Simulation summary

Formula	Space group	Functional	Volume [Å³/atom]
Bi1 Mn2 O6	P-31m	r2SCAN+U	11.1
Sr2HgPb	P4/mmm	DFT-r2SCAN	33.1